Relaxed structures from a DFT study of Ga on As's site near the interface of Al2O3 on As-terminated GaAs(001)

They can include metastable forms and reference structures, such as a clean host or a free molecule. Learned potentials proposed many of the starting structures, and made any amorphous part.

A periodic cell (Al56As55Ga49H4O78), relaxed in r2SCAN:
242
Lattice="11.3358 0 0 0 11.3358 0 -0.0883 -0.3394 31.3893" pbc="T T T"
As 9.674 3.372 0.241
As 3.618 3.583 0.297
As 1.112 6.579 0.276
As 7.499 7.249 0.358
Ga 0.822 0.336 0.457
H 0.048 5.524 0.532
As 10.149 10.102 0.557
As 4.897 10.203 0.699
As 6.566 0.663 0.921
Ga 8.589 5.277 1.508
Ga 5.394 2.763 1.744
Ga 2.674 5.318 1.719
Ga 11.267 8.162 1.708
Ga 11.323 2.374 1.775
Ga 5.884 8.185 1.907
Ga 2.963 11.134 1.99
Ga 8.519 10.999 2.134
As 7.055 4.019 3.069
As 9.851 6.747 3.144
As 4.196 6.799 3.071
As 1.376 9.638 3.137
As 1.317 3.905 3.22
As 9.867 1.212 3.383
As 4.224 1.277 3.378
As 7.105 9.571 3.482
Ga 5.621 5.4 4.537
Ga 11.269 5.362 4.594
Ga 2.842 8.192 4.58
Ga 2.716 2.615 4.739
Ga 8.377 2.629 4.654
Ga 8.538 8.093 4.737
Ga 11.3 11.047 4.663
Ga 5.639 11.074 4.746
As 4.224 4.017 6.047
As 1.383 6.788 5.997
As 1.365 1.109 6.103
As 7.045 1.176 6.109
As 9.845 3.995 6.064
As 7.018 6.739 6.073
As 4.181 9.626 6.059
As 9.93 9.592 6.081
Ga 11.258 2.54 7.47
Ga 5.602 2.581 7.488
Ga 2.799 5.407 7.468
Ga 8.439 5.359 7.511
Ga 0.002 8.18 7.473
Ga 5.622 8.207 7.464
Ga 2.783 11.033 7.513
Ga 8.485 11.039 7.469
As 4.213 1.136 8.891
As 9.877 1.116 8.906
As 7.03 3.949 8.921
As 1.367 3.957 8.865
As 4.209 6.811 8.898
As 9.884 6.79 8.877
As 1.381 9.589 8.908
As 7.051 9.623 8.872
Ga 2.785 2.542 10.302
Ga 8.447 2.524 10.323
Ga 5.629 5.395 10.31
Ga 11.277 5.355 10.291
Ga 2.794 8.2 10.339
Ga 8.466 8.195 10.295
Ga 11.284 10.995 10.304
Ga 5.652 11.063 10.296
As 1.377 1.077 11.68
As 4.213 3.982 11.703
As 9.829 3.982 11.718
As 1.369 6.741 11.719
As 7.069 6.779 11.735
As 4.228 9.65 11.697
As 9.853 9.594 11.735
As 7.072 1.101 11.757
Ga 11.235 2.48 13.014
Ga 5.67 2.601 13.101
Ga 11.245 8.116 13.112
Ga 5.666 8.253 13.083
Ga 2.82 11.046 13.141
Ga 2.786 5.345 13.165
Ga 8.432 5.363 13.241
Ga 8.476 11.005 13.213
As 1.348 3.793 14.429
As 9.939 1.114 14.534
As 4.247 1.223 14.482
As 4.275 6.841 14.498
As 1.369 9.523 14.451
As 7.023 9.567 14.617
As 7.021 3.917 14.676
As 9.894 6.754 14.663
Ga 5.653 -0.17 15.897
Ga 11.215 5.055 15.895
Ga 2.816 8.207 15.914
Ga 0.1 10.999 15.897
Ga 2.783 2.521 15.99
Ga 5.473 5.333 16.016
Ga 8.518 2.448 16.068
Ga 8.527 8.245 16.118
As 1.899 6.09 16.999
As 3.7 10.222 17.14
As 9.567 10.168 17.135
As 1.843 0.628 17.391
As 3.683 4.372 17.432
As 7.032 1.046 17.537
As 10.131 3.585 17.478
As 7.055 6.685 17.487
H 5.933 2.131 17.713
H 1.396 6.309 18.413
Al 8.702 5.194 18.565
Al 10.046 9.831 19.393
Al 4.258 10.247 19.485
O 9.753 6.092 19.655
Al 6.405 7.377 19.704
O 10.91 8.313 19.922
O 5.081 8.715 19.992
O 5.325 0.272 20.086
O 8.199 4.318 20.13
O 8.417 10.115 20.106
O 2.589 10.285 20.147
O 2.744 1.969 20.239
O 2.255 7.475 20.2
Al 7.277 0.105 20.293
Al 1.498 0.545 20.384
O 5.493 3.236 20.415
O 5.144 6.24 20.44
Al 1.205 9.051 20.359
O 0.079 10.63 20.386
O 8.262 1.582 20.562
Al 4.458 1.781 20.562
O 0.275 1.935 20.602
O 0.372 4.607 20.587
Al 1.568 5.889 20.737
Al 3.957 7.536 20.685
Al 7.259 3.055 20.808
O 2.862 4.661 20.781
O 7.756 7.722 20.77
Al 1.552 3.245 20.909
Al 9.904 4.734 20.889
Al 9.605 7.4 20.878
Al 4.608 4.684 21.131
Al 9.996 1.635 21.277
Al 7.884 9.205 21.852
O 9.71 3.25 22.052
O 9.747 6.037 22.13
O 9.62 8.865 22.121
O 1.081 9.024 22.135
O 7.213 10.887 22.11
O 1.818 0.577 22.25
O 4.416 1.691 22.333
O 3.781 7.693 22.42
Al 10.947 10.08 22.356
O 10.145 0.353 22.465
O 1.357 6.34 22.461
O 7.027 2.912 22.588
O 1.512 3.414 22.85
O 4.854 4.52 22.852
O 4.189 10.217 22.919
Al 3.446 0.361 23.008
Al 2.085 7.884 22.989
O 6.7 8.484 23.159
Al 4.958 8.772 23.257
Al 5.465 2.599 23.437
Al 8.59 3.047 23.413
Al 1.387 1.763 23.516
Al 1.344 5.033 23.649
Al 7.516 0.196 23.742
Al 9.553 5.928 23.849
O 8.653 1.516 24.202
O 11.206 10.271 24.161
O 6.015 0.92 24.338
O 8.533 4.499 24.368
Al 10.056 0.357 24.483
O 2.764 1.104 24.48
O -0.009 1.719 24.516
O 8.771 7.364 24.453
O 8.658 10.378 24.546
Al 4.621 5.039 24.597
O 11.131 5.375 24.568
O 2.761 5.565 24.584
O 2.065 8.439 24.647
Al 6.75 7.635 24.819
O 4.933 8.197 24.925
O 4.992 3.305 24.951
O 6.319 5.903 25.034
Al 9.127 8.86 25.343
Al 0.783 9.473 25.379
Al 3.482 8.966 25.794
Al 7.552 4.877 25.851
O 4.26 10.558 25.919
Al 5.607 0.343 25.968
Al 2.86 0.505 26.171
Al -0.001 1.949 26.272
O 7.584 8.471 26.271
O 10.734 8.725 26.287
Al 10.851 5.047 26.356
Al 2.718 5.986 26.379
O 1.929 10.295 26.364
O 10.331 0.491 26.476
O 4.156 5.014 26.479
O 9.063 5.587 26.647
Al 4.762 3.366 26.731
O 4.455 1.485 26.811
O 1.682 1.798 26.824
O 10.644 3.416 26.756
O 6.996 0.039 26.879
O 3.164 7.639 26.948
O 6.6 3.82 26.968
O 1.102 5.583 26.968
Al 7.731 8.327 27.998
Al 11.129 8.684 28.108
Al 10.336 0.321 28.253
O 3.831 3.133 28.41
Al 8.89 5.567 28.428
O 7.475 6.664 28.527
Al 6.945 0.132 28.592
Al 1.635 2.284 28.572
O 9.415 8.589 28.619
O 0.209 10.345 28.646
Al 4.438 1.373 28.72
Al 6.837 3.532 28.742
O 1.039 7.593 28.675
Al 2.974 7.669 28.743
O 11.148 1.784 28.818
O 8.512 3.942 28.948
O 10.558 5.414 28.884
Al 1.039 5.7 28.907
O 5.155 -0.262 28.955
O 6.252 1.892 28.968
O 2.909 5.862 29.047
O 8.785 -0.004 29.058
O 2.659 0.871 29.07
O 1.098 3.847 29.201
O 7.087 9.484 29.203
O 4.877 7.733 29.281
O 3.002 9.387 29.325
Al 10.561 3.527 29.385
O 5.683 4.814 29.399
Al 3.915 4.462 29.615
Al 1.791 10.679 29.606
Al 4.822 9.504 29.68
Al 6.129 6.511 29.758
Al 8.778 9.729 29.925
H 6.913 0.443 30.866

A periodic cell (Al56As55Ga49H4O78), relaxed in r2SCAN:
242
Lattice="11.3358 0 0 0 11.3358 0 -0.0883 -0.3394 31.3893" pbc="T T T"
As 9.479 3.51 0.043
As 1.071 6.554 0.237
As 7.501 7.299 0.263
As 3.718 3.561 0.364
As 10.329 10.209 0.387
H 0.016 5.504 0.527
As 4.898 10.151 0.673
Ga 1.906 1.801 0.77
As 6.607 0.587 0.864
Ga 8.555 5.349 1.4
Ga 11.134 2.671 1.542
Ga 11.242 8.268 1.623
Ga 2.653 5.377 1.757
Ga 2.93 11.188 1.789
Ga 5.486 2.612 1.873
Ga 5.921 8.231 1.86
Ga 8.654 10.935 1.973
As 7.106 4.039 3.027
As 4.253 6.815 3.038
As 9.883 6.77 3.072
As 1.46 9.635 3.054
As 9.96 1.231 3.207
As 1.298 3.951 3.216
As 4.232 1.175 3.402
As 7.189 9.602 3.411
Ga 5.66 5.395 4.503
Ga 2.845 8.229 4.515
Ga 0.045 11.056 4.537
Ga 8.484 2.615 4.561
Ga 11.292 5.44 4.588
Ga 2.75 2.613 4.693
Ga 8.586 8.11 4.68
Ga 5.719 11.074 4.728
As 4.255 4.02 6.01
As 9.889 4.006 6.022
As 1.436 6.823 5.984
As 7.059 6.756 6.029
As 4.234 9.62 6.019
As 9.986 9.629 6.009
As 1.388 1.113 6.055
As 7.135 1.192 6.06
Ga 11.294 2.546 7.434
Ga 5.66 2.583 7.435
Ga 2.83 5.412 7.436
Ga 0.039 8.219 7.433
Ga 5.658 8.21 7.432
Ga 8.546 11.048 7.43
Ga 8.473 5.367 7.467
Ga 2.829 11.04 7.458
As 4.259 1.143 8.849
As 1.404 3.96 8.841
As 9.922 6.806 8.838
As 7.095 9.631 8.838
As 9.918 1.125 8.89
As 7.066 3.959 8.893
As 4.245 6.813 8.877
As 1.423 9.611 8.883
Ga 2.826 2.545 10.27
Ga 8.479 2.531 10.3
Ga -0.027 5.365 10.261
Ga 5.661 5.397 10.29
Ga 2.827 8.207 10.313
Ga 8.501 8.201 10.266
Ga -0.011 11.008 10.288
Ga 5.69 11.067 10.263
As 1.416 1.089 11.671
As 7.1 1.109 11.743
As 4.245 3.982 11.694
As 9.862 3.988 11.704
As 1.397 6.749 11.704
As 7.104 6.783 11.72
As 9.883 9.603 11.72
As 4.263 9.657 11.68
Ga 11.266 2.487 13.008
Ga 5.696 2.599 13.098
Ga 11.269 8.122 13.1
Ga 5.697 8.255 13.067
Ga 2.853 11.05 13.129
Ga 2.809 5.346 13.151
Ga 8.461 5.364 13.231
Ga 8.502 11.012 13.201
As 1.369 3.802 14.44
As 1.394 9.531 14.446
As 9.963 1.119 14.54
As 4.271 1.224 14.495
As 4.304 6.843 14.49
As 7.046 9.573 14.616
As 7.046 3.918 14.683
As 9.916 6.759 14.664
Ga 11.233 5.067 15.907
Ga 2.833 8.201 15.9
Ga 0.12 10.998 15.901
Ga 5.665 11.155 15.91
Ga 2.805 2.527 16.001
Ga 5.492 5.336 16.019
Ga 8.544 2.454 16.081
Ga 8.543 8.248 16.118
As 1.921 6.1 17.012
As 3.707 10.208 17.159
As 9.601 10.153 17.157
As 1.857 0.627 17.41
As 3.704 4.382 17.448
As 10.138 3.607 17.505
As 7.057 6.7 17.512
As 7.052 1.03 17.558
H 5.953 2.112 17.751
H 1.448 6.349 18.428
Al 8.701 5.209 18.597
Al 10.058 9.819 19.417
Al 4.243 10.241 19.503
O 9.743 6.094 19.711
Al 6.404 7.378 19.736
O 10.919 8.31 19.99
O 5.305 0.271 20.097
O 5.068 8.717 20.057
O 8.43 10.123 20.133
O 8.178 4.325 20.165
O 2.583 10.299 20.198
Al 7.273 0.115 20.258
O 2.714 1.989 20.27
O 2.234 7.482 20.273
Al 1.465 0.567 20.376
O 5.468 3.225 20.43
Al 1.201 9.066 20.427
O 0.067 10.639 20.424
O 5.136 6.243 20.482
O 8.259 1.583 20.569
Al 4.429 1.773 20.569
O 0.244 1.958 20.607
O 0.352 4.631 20.668
Al 3.94 7.53 20.732
Al 7.239 3.045 20.812
O 2.832 4.683 20.844
Al 1.538 5.915 20.841
O 7.771 7.734 20.787
Al 9.878 4.736 20.938
Al 9.61 7.4 20.937
Al 1.524 3.261 20.953
Al 4.587 4.677 21.136
Al 9.979 1.636 21.292
Al 7.905 9.238 21.836
O 9.683 3.241 22.084
O 7.202 10.901 22.112
O 9.74 6.03 22.194
O 9.63 8.893 22.175
O 1.084 9.061 22.213
O 1.732 0.599 22.268
O 4.362 1.661 22.343
Al 10.954 10.118 22.427
O 10.155 0.391 22.527
O 3.763 7.704 22.475
O 6.992 2.862 22.593
O 1.326 6.385 22.571
O 1.457 3.42 22.911
O 4.838 4.49 22.854
Al 3.356 0.35 22.998
O 4.144 10.221 22.991
Al 2.08 7.937 23.09
O 6.719 8.492 23.126
Al 4.989 8.796 23.216
Al 5.425 2.563 23.425
Al 8.55 3.016 23.424
Al 1.272 1.766 23.562
Al 1.294 5.037 23.73
Al 7.483 0.174 23.759
Al 9.538 5.885 23.916
O 8.591 1.504 24.249
O 11.24 10.342 24.256
O 5.958 0.854 24.357
O 8.485 4.464 24.373
O 2.666 1.064 24.485
O 8.747 7.352 24.453
Al 10.012 0.38 24.562
O 11.244 1.787 24.633
Al 4.598 5.005 24.587
O 2.757 5.579 24.611
O 8.654 10.368 24.56
O 11.089 5.336 24.684
Al 6.805 7.589 24.757
O 2.094 8.608 24.756
O 4.925 3.256 24.933
O 5.014 8.187 24.886
O 6.279 5.875 25.003
Al 9.103 8.848 25.362
Al 0.764 9.566 25.534
Al 7.488 4.841 25.841
Al 3.634 8.819 25.763
Al 5.52 0.254 25.963
O 4.094 10.511 25.971
Al 2.807 0.616 26.178
O 7.544 8.459 26.241
O 10.705 8.713 26.333
Al 11.231 1.961 26.418
Al 2.715 5.906 26.415
O 10.244 0.47 26.527
O 4.153 4.954 26.496
Al 10.786 5.086 26.536
O 8.954 5.607 26.6
Al 4.737 3.311 26.708
O 1.726 10.521 26.704
O 4.404 1.455 26.797
O 1.646 1.932 26.785
O 6.894 -0.069 26.884
O 6.54 3.766 26.944
O 3.199 7.567 26.929
O 10.527 3.431 26.999
O 1.123 5.516 26.985
Al 7.601 8.304 27.968
Al 10.984 8.548 28.188
Al 10.229 0.226 28.317
O 3.694 3.058 28.43
Al 8.784 5.645 28.384
O 7.301 6.632 28.44
Al 6.882 0.072 28.601
Al 1.636 2.315 28.552
O 10.511 5.524 28.621
O 1.034 7.575 28.645
O 9.271 8.461 28.635
Al 1.85 10.529 28.559
Al 4.396 1.339 28.728
O 11.138 1.69 28.724
Al 6.792 3.514 28.725
Al 2.986 7.596 28.733
O 0.086 10.226 28.674
O 8.452 3.993 28.837
O 2.57 0.791 28.941
O 6.193 1.877 28.918
O 5.089 -0.273 28.96
Al 1.001 5.686 28.952
O 2.879 5.794 29.037
O 8.676 -0.134 29.075
Al 10.45 3.48 29.102
O 3.015 9.357 29.116
O 0.985 3.832 29.172
O 6.928 9.415 29.19
O 4.79 7.661 29.316
O 5.605 4.746 29.41
Al 3.849 4.393 29.615
Al 4.83 9.461 29.671
Al 6.057 6.457 29.766
Al 8.63 9.56 30.052
H 6.814 0.53 30.796

A periodic cell (Al56As55Ga49H4O78, charge +1, net moment 1 μB), relaxed in r2SCAN:
242
Lattice="11.3358 0 0 0 11.3358 0 -0.0883 -0.3394 31.3893" pbc="T T T"
As 9.562 3.486 0.062
As 1.07 6.577 0.235
As 7.465 7.266 0.292
As 3.746 3.643 0.386
As 10.298 10.222 0.401
H 0.02 5.518 0.514
As 4.864 10.176 0.657
As 6.578 0.603 0.864
Ga 1.98 1.911 0.867
Ga 8.564 5.333 1.439
Ga 11.21 8.268 1.61
Ga 11.087 2.696 1.727
Ga 2.643 5.43 1.767
Ga 5.485 2.626 1.882
Ga 5.889 8.225 1.873
Ga 2.917 11.149 1.889
Ga 8.618 10.936 1.975
As 7.095 4.041 3.049
As 4.23 6.833 3.069
As 9.87 6.776 3.081
As 1.41 9.626 3.08
As 1.317 3.974 3.244
As 9.908 1.205 3.27
As 4.216 1.202 3.419
As 7.159 9.602 3.413
Ga 5.644 5.405 4.528
Ga 8.441 2.623 4.609
Ga 11.251 5.447 4.62
Ga 2.829 8.234 4.551
Ga 0.022 11.049 4.589
Ga 2.738 2.617 4.745
Ga 8.56 8.11 4.692
Ga 5.699 11.058 4.75
As 4.244 4.031 6.033
As 9.867 4.005 6.044
As 1.414 6.82 5.998
As 7.042 6.76 6.044
As 4.209 9.625 6.042
As 9.957 9.62 6.029
As 1.368 1.115 6.081
As 7.097 1.188 6.082
Ga 11.276 2.55 7.465
Ga 5.636 2.587 7.467
Ga 2.813 5.417 7.465
Ga 8.453 5.374 7.494
Ga 0.014 8.214 7.457
Ga 5.641 8.212 7.456
Ga 2.809 11.043 7.492
Ga 8.521 11.046 7.453
As 4.24 1.146 8.871
As 9.897 1.125 8.902
As 1.388 3.963 8.857
As 7.05 3.96 8.908
As 4.229 6.817 8.893
As 9.904 6.805 8.857
As 1.403 9.608 8.896
As 7.075 9.631 8.855
Ga 2.809 2.547 10.294
Ga 8.463 2.532 10.319
Ga 5.646 5.399 10.309
Ga 11.293 5.366 10.282
Ga 2.81 8.209 10.333
Ga 8.484 8.202 10.288
Ga -0.029 11.007 10.304
Ga 5.673 11.069 10.285
As 1.4 1.087 11.68
As 4.231 3.984 11.704
As 9.847 3.989 11.715
As 1.384 6.748 11.714
As 7.089 6.783 11.732
As 9.869 9.602 11.73
As 4.247 9.658 11.691
As 7.086 1.109 11.754
Ga 11.253 2.488 13.018
Ga 5.683 2.601 13.109
Ga 11.257 8.122 13.111
Ga 5.682 8.256 13.079
Ga 2.839 11.051 13.142
Ga 2.798 5.347 13.164
Ga 8.447 5.364 13.243
Ga 8.49 11.012 13.212
As 1.36 3.8 14.443
As 9.953 1.118 14.542
As 4.26 1.226 14.5
As 4.292 6.843 14.496
As 1.383 9.53 14.451
As 7.036 9.572 14.619
As 7.035 3.917 14.688
As 9.907 6.757 14.667
Ga 11.225 5.064 15.909
Ga 2.822 8.2 15.907
Ga 0.11 10.997 15.902
Ga 5.657 11.155 15.91
Ga 2.795 2.528 16.008
Ga 5.482 5.336 16.023
Ga 8.537 2.453 16.083
Ga 8.535 8.245 16.119
As 1.909 6.099 17.014
As 9.588 10.155 17.15
As 3.7 10.208 17.153
As 1.848 0.624 17.41
As 10.137 3.599 17.501
As 3.694 4.383 17.45
As 7.054 6.697 17.503
As 7.048 1.03 17.554
H 5.951 2.113 17.751
H 1.429 6.346 18.428
Al 8.702 5.208 18.583
Al 10.064 9.819 19.406
Al 4.251 10.238 19.494
O 9.749 6.095 19.69
Al 6.413 7.378 19.726
O 10.929 8.309 19.974
O 5.078 8.717 20.047
O 5.312 0.268 20.086
O 8.437 10.122 20.123
Al 7.279 0.113 20.245
O 8.184 4.327 20.152
O 2.591 10.299 20.186
O 2.723 1.989 20.252
O 2.245 7.484 20.258
Al 1.473 0.566 20.352
O 5.476 3.223 20.416
Al 1.211 9.066 20.411
O 0.072 10.638 20.414
O 5.146 6.241 20.47
O 8.267 1.582 20.556
Al 4.437 1.771 20.551
O 0.253 1.958 20.591
O 0.361 4.631 20.648
Al 3.951 7.528 20.718
Al 7.247 3.045 20.796
O 2.84 4.684 20.828
Al 1.547 5.915 20.818
O 7.78 7.733 20.775
Al 1.534 3.26 20.928
Al 9.887 4.735 20.914
Al 9.619 7.4 20.916
Al 4.595 4.675 21.119
Al 9.987 1.636 21.275
Al 7.917 9.237 21.821
O 9.693 3.242 22.067
O 7.209 10.898 22.101
O 1.742 0.593 22.248
O 9.752 6.031 22.171
O 9.64 8.892 22.163
O 1.094 9.062 22.198
O 4.37 1.658 22.326
Al 10.965 10.119 22.406
O 10.163 0.393 22.515
O 3.775 7.701 22.463
O 7.002 2.865 22.578
O 1.338 6.384 22.552
O 4.845 4.487 22.839
O 1.47 3.416 22.887
Al 3.365 0.345 22.976
O 4.151 10.215 22.998
Al 2.091 7.937 23.07
O 6.734 8.488 23.119
Al 5.003 8.791 23.202
Al 5.434 2.563 23.404
Al 8.56 3.016 23.406
Al 1.283 1.763 23.534
Al 7.493 0.174 23.743
Al 1.31 5.031 23.698
Al 9.551 5.884 23.887
O 8.601 1.506 24.236
O 11.25 10.343 24.24
O 5.968 0.854 24.339
O 8.504 4.464 24.364
Al 10.023 0.381 24.533
O 2.675 1.062 24.465
O 8.761 7.342 24.451
O 11.257 1.79 24.609
Al 4.61 5.003 24.568
O 2.766 5.569 24.596
O 8.664 10.369 24.551
O 11.102 5.325 24.658
Al 6.816 7.585 24.747
O 2.103 8.601 24.741
O 4.949 3.258 24.919
O 5.027 8.181 24.876
O 6.291 5.871 24.998
Al 9.114 8.848 25.347
Al 0.775 9.564 25.512
Al 3.644 8.813 25.743
Al 7.505 4.839 25.826
Al 5.53 0.247 25.938
O 4.102 10.507 25.963
Al 2.817 0.607 26.152
O 7.561 8.448 26.239
O 10.716 8.716 26.321
Al 11.251 1.961 26.385
Al 2.716 5.902 26.392
O 10.262 0.48 26.519
O 4.15 4.943 26.492
Al 10.799 5.068 26.486
O 8.979 5.586 26.61
Al 4.755 3.308 26.686
O 1.733 10.518 26.69
O 4.417 1.453 26.779
O 1.659 1.923 26.773
O 6.903 -0.075 26.862
O 6.559 3.768 26.936
O 3.204 7.561 26.914
O 10.559 3.425 26.999
O 1.119 5.521 26.976
Al 7.624 8.29 27.964
Al 10.999 8.557 28.167
Al 10.25 0.24 28.302
O 3.705 3.043 28.43
Al 8.805 5.612 28.391
Al 1.658 2.307 28.535
O 7.336 6.62 28.461
Al 1.863 10.528 28.538
Al 6.896 0.072 28.573
O 1.038 7.571 28.636
O 9.292 8.472 28.633
Al 4.409 1.326 28.695
O 11.16 1.694 28.743
Al 6.802 3.505 28.71
O 10.522 5.485 28.677
Al 2.993 7.595 28.713
O 0.098 10.232 28.671
O 5.107 -0.281 28.944
O 2.589 0.784 28.935
O 6.204 1.869 28.907
O 8.465 3.965 28.869
Al 1.01 5.683 28.931
O 2.885 5.799 29.034
O 8.689 -0.117 29.058
Al 10.493 3.484 29.087
O 3.025 9.354 29.101
O 1.028 3.828 29.171
O 6.95 9.411 29.186
O 4.806 7.659 29.303
O 5.612 4.737 29.397
Al 3.853 4.396 29.584
Al 4.837 9.456 29.646
Al 6.064 6.447 29.758
Al 8.652 9.59 30.016
H 6.782 0.557 30.8

A periodic cell (Al56As55Ga49H4O78, charge +1, net moment 1 μB), relaxed in r2SCAN:
242
Lattice="11.3358 0 0 0 11.3358 0 -0.0883 -0.3394 31.3893" pbc="T T T"
As 9.671 3.363 0.235
As 3.609 3.572 0.3
As 1.101 6.569 0.276
As 7.498 7.247 0.358
Ga 0.819 0.335 0.458
H 0.038 5.514 0.537
As 10.148 10.102 0.561
As 4.894 10.203 0.701
As 6.564 0.66 0.922
Ga 8.587 5.272 1.5
Ga 5.392 2.76 1.739
Ga 2.669 5.314 1.716
Ga 11.263 8.16 1.704
Ga 11.321 2.373 1.772
Ga 5.883 8.183 1.904
Ga 2.961 11.133 1.989
Ga 8.516 10.998 2.134
As 7.052 4.018 3.063
As 9.847 6.743 3.139
As 4.192 6.797 3.065
As 1.373 9.635 3.133
As 1.312 3.903 3.217
As 9.865 1.211 3.381
As 4.222 1.277 3.376
As 7.102 9.569 3.48
Ga 5.619 5.399 4.525
Ga 8.374 2.628 4.644
Ga 11.265 5.361 4.585
Ga 2.838 8.191 4.569
Ga 2.714 2.614 4.731
Ga 8.537 8.09 4.728
Ga 11.299 11.044 4.654
Ga 5.636 11.074 4.737
As 4.222 4.017 6.04
As 1.381 6.787 5.989
As 4.177 9.624 6.05
As 1.363 1.108 6.095
As 7.043 1.175 6.1
As 9.842 3.994 6.056
As 7.015 6.737 6.064
As 9.93 9.587 6.073
Ga 5.619 8.206 7.446
Ga 8.486 11.037 7.448
Ga 11.256 2.541 7.453
Ga 5.6 2.58 7.474
Ga 2.796 5.407 7.452
Ga 8.436 5.357 7.497
Ga 0.002 8.177 7.462
Ga 2.781 11.032 7.499
As 4.211 1.136 8.881
As 9.875 1.114 8.889
As 7.027 3.948 8.911
As 1.366 3.957 8.852
As 4.206 6.811 8.885
As 9.883 6.784 8.87
As 1.382 9.589 8.899
As 7.051 9.621 8.854
Ga 2.784 2.547 10.281
Ga 8.446 2.518 10.297
Ga 11.276 5.348 10.28
Ga 5.624 5.396 10.289
Ga 2.797 8.2 10.324
Ga 8.461 8.193 10.27
Ga 11.284 11 10.28
Ga 5.657 11.062 10.27
As 1.379 1.076 11.662
As 7.068 1.104 11.742
As 4.21 3.986 11.689
As 9.83 3.96 11.71
As 1.368 6.742 11.707
As 7.069 6.777 11.717
As 4.244 9.647 11.683
As 9.851 9.595 11.71
Ga 11.25 2.473 13.007
Ga 5.669 2.606 13.078
Ga 2.784 5.349 13.145
Ga 11.239 8.126 13.082
Ga 5.669 8.239 13.069
Ga 2.842 11.059 13.101
Ga 8.42 5.344 13.202
Ga 8.473 10.996 13.174
As 1.34 3.808 14.42
As 1.391 9.53 14.404
As 9.901 1.115 14.525
As 4.237 1.243 14.464
As 4.271 6.847 14.489
As 9.887 6.738 14.617
As 7.006 9.602 14.606
As 7.009 3.926 14.661
Ga 0.182 11.099 15.798
Ga 5.624 -0.141 15.889
Ga 11.206 5.065 15.887
Ga 2.818 8.224 15.9
Ga 2.78 2.548 15.972
Ga 5.452 5.332 16.005
Ga 8.425 8.155 16.029
Ga 8.511 2.483 16.05
As 1.885 6.115 16.986
As 9.962 9.743 17.065
As 3.696 10.237 17.143
As 1.851 0.654 17.383
As 3.66 4.394 17.431
As 7.082 1.014 17.495
As 10.13 3.591 17.471
As 7.035 6.666 17.499
H 6.063 2.124 17.766
H 1.39 6.35 18.397
Al 8.704 5.191 18.575
Al 10.059 9.848 19.437
Al 4.262 10.259 19.496
O 9.744 6.102 19.663
Al 6.393 7.393 19.717
O 10.91 8.321 19.934
O 5.071 8.72 19.993
O 8.431 10.154 20.02
O 5.346 0.284 20.082
O 8.199 4.32 20.133
O 2.745 1.968 20.245
O 2.248 7.478 20.207
O 2.591 10.299 20.152
Al 7.285 0.098 20.326
Al 1.502 0.554 20.42
O 5.49 3.244 20.418
Al 1.211 9.058 20.373
O 0.091 10.643 20.373
O 5.141 6.249 20.451
O 8.251 1.587 20.567
Al 4.46 1.786 20.576
O 0.274 1.941 20.613
O 0.366 4.614 20.595
Al 3.949 7.543 20.699
Al 7.255 3.063 20.822
O 2.859 4.666 20.789
Al 1.563 5.893 20.759
O 7.749 7.751 20.775
Al 1.549 3.252 20.925
Al 9.899 4.742 20.907
Al 9.601 7.408 20.887
Al 4.604 4.691 21.145
Al 9.994 1.643 21.292
Al 7.864 9.167 21.927
O 9.701 3.256 22.061
O 9.733 6.048 22.141
O 9.612 8.88 22.114
O 1.073 9.031 22.145
O 7.237 10.862 22.113
O 1.817 0.58 22.268
O 4.414 1.694 22.341
O 3.765 7.698 22.432
Al 10.944 10.084 22.39
O 10.147 0.353 22.466
O 1.343 6.344 22.476
O 7.023 2.912 22.597
O 1.507 3.417 22.86
O 4.852 4.522 22.863
O 4.208 10.226 22.889
Al 3.45 0.362 23.025
Al 2.07 7.885 23.009
O 6.68 8.47 23.186
Al 4.936 8.773 23.28
Al 5.461 2.602 23.448
Al 8.586 3.049 23.429
Al 1.386 1.767 23.538
Al 1.334 5.035 23.671
Al 7.518 0.193 23.755
Al 9.544 5.931 23.867
O 8.652 1.512 24.206
O 11.203 10.277 24.181
O 6.012 0.915 24.336
O 8.521 4.503 24.376
Al 10.054 0.36 24.518
O 2.764 1.104 24.491
O -0.013 1.723 24.533
O 8.765 7.374 24.457
Al 4.612 5.037 24.613
O 11.12 5.376 24.582
O 2.756 5.572 24.594
O 8.655 10.369 24.551
O 2.055 8.449 24.66
Al 6.728 7.632 24.852
O 4.916 8.198 24.945
O 4.983 3.301 24.96
O 6.307 5.901 25.05
Al 9.115 8.856 25.37
Al 0.774 9.477 25.406
Al 3.467 8.972 25.82
Al 7.542 4.873 25.866
O 4.254 10.561 25.909
Al 5.603 0.343 25.973
Al 2.858 0.51 26.185
Al -0.006 1.952 26.296
O 7.571 8.468 26.289
O 10.724 8.725 26.304
Al 10.84 5.051 26.378
Al 2.713 5.984 26.397
O 1.931 10.295 26.383
O 10.326 0.487 26.48
O 4.148 5.009 26.488
Al 4.754 3.362 26.743
O 9.049 5.593 26.652
O 4.453 1.482 26.818
O 1.683 1.805 26.827
O 10.624 3.417 26.767
O 6.996 0.037 26.878
O 6.59 3.813 26.976
O 1.097 5.581 26.976
O 3.155 7.637 26.962
Al 7.718 8.319 28.017
Al 11.118 8.674 28.129
Al 10.331 0.311 28.261
O 3.814 3.125 28.417
Al 8.879 5.566 28.436
O 7.46 6.655 28.533
Al 6.94 0.127 28.593
Al 1.644 2.287 28.578
O 9.403 8.58 28.633
Al 4.434 1.366 28.73
O 1.033 7.588 28.688
O 0.202 10.337 28.653
O 11.148 1.779 28.803
Al 6.831 3.526 28.751
Al 2.969 7.664 28.758
O 5.149 -0.27 28.949
O 10.552 5.412 28.871
Al 1.033 5.696 28.92
O 6.244 1.886 28.974
O 8.506 3.938 28.951
O 8.779 -0.011 29.061
O 2.655 0.862 29.069
O 2.904 5.855 29.052
O 1.089 3.844 29.205
O 7.077 9.482 29.215
O 4.87 7.726 29.29
O 2.999 9.382 29.331
Al 10.553 3.52 29.374
O 5.673 4.805 29.406
Al 3.906 4.454 29.624
Al 1.788 10.674 29.61
Al 4.82 9.499 29.684
Al 6.118 6.501 29.767
Al 8.767 9.726 29.937
H 6.91 0.441 30.867
